Task: estimate the SOGGA result for the (100) surface plane of MnGaAl2 (space group No. 139) (5.6 Å thick layer).
Answer: calculated electronic band gap 0.00 eV